Simulation summary

According to r2SCAN meta-GGA, the Mössbauer signal from 197Au nuclei in hexagonal Sc3Pt2AuIn3 (P-62m, hexagonal) has an Au quadrupole splitting of 2.44 mm/s, a principal component of the electric field gradient at the gold site of 23.0 ×10²¹ V/m² and an electric field gradient asymmetry η at the gold nucleus of 0.00.
According to r2SCAN meta-GGA, the Mössbauer signal from 193Ir nuclei in tetragonal La2IrPd3Al4 (P-4m2, tetragonal) has an Ir quadrupole splitting of 1.08 mm/s, a principal component of the electric field gradient at the iridium site of 7.03 ×10²¹ V/m² and an electric field gradient asymmetry η at the iridium nucleus of 0.00.